DFT results

ωB97M-V/SMD//B3LYP-D4 with no outer waters run on [Si(C6H5O3)(OH)4]− in water, trigonal bipyramidal, singlet, ligand bound by 1 phenolic O; ligand, in any protonation state: maltolate finished: Wiberg bond order from Si to the ligand's phenolic O = 0.47, smallest Wiberg bond order among the Si–OH bonds = 0.57, highest WBI among the Si–OH bonds = 0.70